wurtzite AlN in P63mc, Ga on Al's site next to a vacancy of Al, charge -2, spin 1/2, about Cs symmetry, nucleus: Al with 4 N at 1.80 to 1.93 Å, 3.8 Å from the atom with the most spin, mean of 2 alike; HSE (remark: the isotropic part lacks core polarization); smallest-magnitude principal component of A(²⁷Al): -0.88 MHz; intermediate-magnitude principal value of the ²⁷Al hyperfine tensor: -1.78 MHz; principal ²⁷Al hyperfine coupling of largest magnitude: -1.88 MHz
α-Al2O3 in R-3c, Hf on Al's site next to Hf on Al's site, charge 0, spin 1, about Ci symmetry, nucleus: Al with 6 O at 1.83 to 1.99 Å, 2.9 Å from the atom with the most spin, mean of 2 alike; HSE (remark: the ground state is unsure; the isotropic part lacks core polarization); smallest-magnitude principal component of A(²⁷Al): 3.85 MHz; intermediate-magnitude principal value of the ²⁷Al hyperfine tensor: 4.06 MHz; principal ²⁷Al hyperfine coupling of largest magnitude: 5.06 MHz